Simulation summary

compound; space group; functional; average Bader volume of Ca [Å^3]; average Bader volume of Mg [Å^3]; average Bader volume of Sn [Å^3]; average Bader volume of Te [Å^3]
monoclinic Ca2MgSn3Te6; C2/m; r²SCAN+rVV10; 14.8; 7.4; 25.6; 43.8